First-principles data

* hcp niobium: PET-OMat-S (machine-learned potential) (remark: without LO-TO splitting) ω$_{max}$(Γ) 237 cm⁻¹
* tetragonal WSi2 (I4/mmm), -0.5% biaxial strain in the (100) plane: WC average DOS within approximately ±0.2 eV of the Fermi level 0.082 states/eV per atom